formula & symmetry & functional & mean distance from Ti to its 15 nearest neighbours [Å] & mean distance from Hf to its 15 nearest neighbours [Å] \\
\hline
Hf$_2$TiCo$_3$Ge$_2$Si & Pm & GGA-PBEsol & 2.883 & 2.907 \\